Calculated properties

Compound & Space group & Case & Method & Remark & Energy relative to the R3m order [meV/atom] \\
\hline
orthorhombic GaB$_3$SbAs$_3$ & Ima2 & Cm ordered phase, 42% dissimilar pairs & PBE+D3(BJ) & doubtful: it includes the strain energy of another functional's geometry & 11.03 \\
orthorhombic TiSiC$_2$ & Ima2 & - & rVV10 & doubtful: it includes the strain energy of another functional's geometry & 27.03 \\
rhombohedral Sc$_4$Y$_3$N$_7$ & R$\bar{3}$m & R$\bar{3}$m ordered phase, 29% dissimilar pairs & PET-MAD-S 1.6 (machine-learned potential) & - & 0.032 \\
cubic Ga$_2$PAs & F$\bar{4}$3m & - & LDA & - & -0.003 \\
monoclinic SnPbSTe & Cm & - & LDA & doubtful: it includes the strain energy of another functional's geometry & 1.086 \\
orthorhombic Zn$_2$SSe & Ima2 & - & PBE & - & -1.257 \\
rhombohedral Zn$_3$Mg$_4$O$_7$ & R$\bar{3}$m & R$\bar{3}$m ordered phase, 29% dissimilar pairs & MACE-MPA-0 (machine-learned potential) & - & 0.634 \\
tetragonal Al$_2$PAs & P$\bar{4}$m2 & - & r²SCAN & - & -1.465 \\